Computed values

compound	symmetry	experiment	functional	remark	E_form [eV atom⁻¹]
nickel telluride Ni5Te8	C2/m, #12	-	N12	doubtful: it includes the strain energy of another functional's geometry	-0.28
Sr2Cu2Al	R-3m	-	DFT (LDA)	doubtful: it includes the strain energy of another functional's geometry	-0.16
Pb3Cd3SeTe5	Cm, #8	-	DFT (LDA)	doubtful: it includes the strain energy of another functional's geometry	-0.31
TlSnSbBr6	P312, #149	-	DFT (PBEsol)	-	-0.84
Co-Ru-Pt-Ni compound Co3RuPtNi3	Fmmm, #69	-	DFT (PBEsol)	-	0.06
scandium carbide ScC2	C2/m, #12	-	RPA@r2SCAN	doubtful: it includes the strain energy of another functional's geometry	-0.31
titanium oxide TiO2	P63/mmc, #194	TiO2 (tetragonal (γ)): formation enthalpy = -944 kJ/mol, or -3.26 eV/atom (298 K)	DFT (LDA)	-	-3.17
AlSH	P-6m2, #187	-	DFT (r2SCAN)	-	-0.17
PbMoF6	I4/m	-	DFT (LDA)	-	-2.58
Mn5Fe2Pt3	P4/mmm	-	OFR2	doubtful: it includes the strain energy of another functional's geometry	-0.18
BaLa5O8	I-4	-	hybrid DFT (HSE06)	-	-3.11
HfZrTaSe6	R3	-	HSE06+D3(BJ)	doubtful: it includes the strain energy of another functional's geometry	-1.28